Simulation summary

Formula	Space group	Case	Theory	Remark	E_vac − E_F [eV]	measured
Ge2PBr	-	Se dopant on a Br site in a sheet, on 1 of 8 sublattice sites	DFT-PBE	doubtful	5.5	-
HfTiS2Se2	-	Br dopant on a S site in a sheet, 8.33% Br-doped, at an in-plane biaxial strain of -1.6%	DFT-PBEsol	doubtful	5.2	-
MoReS2Se2	Cm	sheet, 2 layers	PBE+D3(BJ)	doubtful	4.5	-
C54 TiSi2	Fddd	(0 0 1) surface plane, d_slab = 10.6 Å	DFT-PBE	-	3.7	TiSi2 (Fddd): work function 3.95 eV